Calculated properties

r2SCAN+D3(BJ) predicts that a sheet of Bi2InSbTe6 has a conduction-band effective mass of 0.33 m_e.
r2SCAN predicts that In3LiAs2Se2 (space group No. 115) has a conduction-band effective mass of 0.08 m_e.
LDA predicts that B2Te5 (space group No. 87) has a conduction-band effective mass of 0.34 m_e.
PBEsol gives Al4N3F3 (space group No. 5) ((001) plane strained biaxially by +2%) a conduction-band effective mass of 0.32 m_e.
PBE gives In2Ca2O5 (space group No. 46) ((001) plane strained biaxially by -0.5%) a conduction-band effective mass of 0.33 m_e.
LAK gives AsGa2BN4 (space group No. 6) (constrained to the InGa2BN4 lattice) (remark: doubtful: this method may have relaxed the cell to another structure than the given one) a conduction-band effective mass of 0.41 m_e.
PBEsol gives V2MgO6 (space group No. 12) (under uniaxial strain of +1.6% in the [100] direction, other dimensions fixed) (remark: doubtful) a conduction-band effective mass of 2.76 m_e.
RPBE predicts that AlInN2 (space group No. 8) (+1.5% [100] uniaxial strain) has a conduction-band effective mass of 0.15 m_e.
mBJ predicts that Ga2AlBAs4 (space group Pm) has a conduction-band effective mass of 0.17 m_e.
GFN1-xTB (tight binding) gives a nanosheet of WSeS (uniaxially strained by +2.25% along a shortest lattice vector, transverse dimensions unchanged) a conduction-band effective mass of 0.41 m_e.
PBE+D3(BJ) predicts that BiLiO2 (space group No. 99) has a conduction-band effective mass of 0.61 m_e.
PBEsol gives Sn2PbBaO6 (space group No. 123) a conduction-band effective mass of 0.17 m_e.